When the fluorine-fluorine pair (F_{O}–F_{O}) in rutile TiO2 in P4_2/mnm (charge 0, spin 1, about C2 symmetry, nucleus: Ti with 6 O at 1.87 to 2.03 Å, 2.87 Å from the atom with the most spin, mean of 2 alike) is calculated with r²SCAN on HSE06 geometries (remark: hardly checked against measurements for such a metal; the orbital term is left out, and may be large; in a test radical the isotropic part was over 25% off the all-electron value), the ⁴⁷Ti anisotropic hyperfine coupling b (A∥ = a + 2b) is -0.76 MHz.
We ran r²SCAN on HSE06 geometries on the titanium-aluminum pair (Ti_{Hf}–Al_{Zr}) in ordered Hf0.5Zr0.5O2 in Pc (polar orthorhombic phase, Hf and Zr in alternate (001) planes, charge -2, spin 1/2, about C1 symmetry, nucleus: Ti with 6 O at 2.02 to 2.20 Å, part of the defect and with the most spin) (remark: transition-metal guests' couplings missed their lab check; the orbital term is left out, and may be large; in a test radical the isotropic part was over 25% off the all-electron value) and found that its ⁴⁷Ti anisotropic hyperfine coupling b (A∥ = a + 2b) is 15.8 MHz.